{"compound": "amorphous SiO2 with 4.1×10¹⁴ OH/cm²", "system": "MoO2Cl2 adsorbed on a full inhibitor layer of benzoic acid (bound by PhCOOH + OH* → C7H5O2* + H2O; 3.4 per nm²), less one molecule per cell,, 1.45 nm² supercell", "method": "transition-state theory on rev-vdW-DF2//r2SCAN+rVV10", "remark": "not checked against measurements; one patch of a glass that a learned potential made; the slab has a lower form; with estimated vibrations", "Arrhenius activation energy of molecular desorption (400 °C) [eV]": 0.76}
{"compound": "amorphous HfO2 with 6.7×10¹⁴ OH/cm²", "system": "reaction Hf(NMe2)4 → HfC8H24N4(H)* (in which the surface's O-H bond parts, with what it took from the surface in brackets; Hf(NMe2)4 = tetrakis(dimethylamido)hafnium) at a full inhibitor layer of imidazole (bound by imidazole + OH* → C3H3N2* + H2O; 3.3 per nm²), 1.19 nm² supercell", "method": "HSE06-D3(BJ)//r2SCAN+rVV10", "remark": "not checked against measurements; from a constrained structure, not a true saddle; one patch of a glass that a learned potential made; the true top may be higher", "transition-state energy (relative to the separated reactants) [eV]": -1.20}
{"compound": "bare TiN(100)", "system": "reaction [C6H13BO2]* + Ru(tmm)(CO)3 → [C6H13BO2]Ru(tmm)(CO)2* + CO (Ru(tmm)(CO)3 = tricarbonyl(trimethylenemethane)ruthenium) at a full inhibitor layer of pinacolborane (bound by HBpin → HBpin*; 2.2 per nm²), 1.78 nm² cell, gas at 10 Pa", "method": "transition-state theory on rev-vdW-DF2//r2SCAN+rVV10", "remark": "not checked against measurements; a structure isn't fully relaxed; from a constrained structure, not a true saddle; other bonds change too; the final products' energy is unknown; with estimated vibrations", "log10 of the net rate per site in s⁻¹, ignoring competing reactions (150 °C)": -45.7, "log10 of the net rate per site in s⁻¹, ignoring competing reactions (250 °C)": -37.5, "log10 of the net rate per site in s⁻¹, ignoring competing reactions (350 °C)": -31.8}
{"compound": "clean (0001) facet of Ru", "system": "reaction [C2F3O2]* + HfCl4 → Cl* + [C2F3O2]HfCl3* at a full inhibitor layer of CF3COOH (bound by CF3COOH → C2O2F3* + ½ H2; 6.3 per nm²), 1.57 nm² supercell", "method": "optB88-vdW//r2SCAN+rVV10", "remark": "not checked against measurements; from a constrained structure, not a true saddle; the top may be a constrained point on the way into the layer", "transition-state energy (relative to the separated reactants) [eV]": 1.91}
{"compound": "clean (110) facet of W", "system": "reaction [C5H7O2]* + MoCp2H2 → H* + [C5H7O2]MoH(C5H5)2* (MoCp2H2 = bis(cyclopentadienyl)dihydridomolybdenum) at a full inhibitor layer of acetylacetone (enol) (bound by Hacac → C5H7O2* + ½ H2; 2.7 per nm²), lateral cell area 1.48 nm², under 10 Pa of gas", "method": "transition-state theory on r2SCAN+rVV10", "remark": "not checked against measurements; from a constrained structure, not a true saddle; the final products' energy is unknown; with estimated vibrations", "log10 of the net rate per site in s⁻¹, ignoring competing reactions (150 °C)": -60.9, "log10 of the net rate per site in s⁻¹, ignoring competing reactions (250 °C)": -49.5, "log10 of the net rate per site in s⁻¹, ignoring competing reactions (350 °C)": -41.6}
{"compound": "clean (111) facet of Cu", "system": "reaction AlHMe2 → AlHMe* + Me* (AlHMe2 = hydridodimethylaluminium) at a full inhibitor layer of aniline (bound by aniline → C6H6N* + ½ H2; 5.4 per nm²), 1.48 nm² supercell", "method": "r2SCAN+rVV10", "remark": "not checked against measurements; includes a rearrangement of the surface; other bonds change too; the inhibitors move aside, over an unknown barrier", "reaction energy (from the separated reactants to the adsorbed products) [eV]": -0.75}